First-principles data

cadmium(II) sulfide (space group P6$_{3}$mc) (wurtzite structure, in shear on (10-10) along [-12-10], other stresses relaxed) was studied in DFT-r2SCAN, where its bond distance r_Cd–S (bond with the largest elongation, shear strain 0%) equals 2.543 Å, its bond distance r_Cd–S (bond with the largest elongation, shear strain 1.4%) equals 2.543 Å, its bond distance r_Cd–S (bond with the largest elongation, shear strain 3.5%) equals 2.544 Å, its bond distance r_Cd–S (bond with the largest elongation, shear strain 7%) equals 2.547 Å, its bond distance r_Cd–S (bond with the largest elongation, shear strain 10.5%) equals 2.552 Å and its bond distance r_Cd–S (bond with the largest elongation, shear strain 14%) equals 2.559 Å.